Calculated properties

CCSD(T) with measured sublimation enthalpies predicts that the reaction 1/2 [RhCl(PF3)2]2(g) + 1/3 AlH3(N(CH3)3)(g) → Rh(s) + 1/3 AlCl3(g) + 1/3 N(CH3)3(g) + 2 PF3(g) + 1/2 H2(g) has a change in enthalpy on reaction, ΔH, at 298 K of -0.08 eV. ωB97M-V with measured sublimation enthalpies gives RuO4(g) + 4 CH3OH(g) → Ru(s) + 4 HCHO(g) + 4 H2O(g) (remark: this method missed its lab check) a change in enthalpy on reaction, ΔH, at 298 K of -5.71 eV. ωB97M-V with measured sublimation enthalpies gives MoI4(g) + 4/3 SiH3CH3(g) → Mo(s) + 4/3 SiI3CH3(g) + 2 H2(g) (remark: this method missed its lab check) a change in enthalpy on reaction, ΔH, at 298 K of -3.17 eV. CCSD(T) with measured sublimation enthalpies predicts that the reaction Ir(MeCp)(chd)(g) + 63/2 N2O(g) → Ir(s) + 12 CO2(g) + 63/2 N2(g) + 15/2 H2O(g) (chd: 1,3-cyclohexadiene) has a change in enthalpy on reaction, ΔH, at 298 K of -97.88 eV.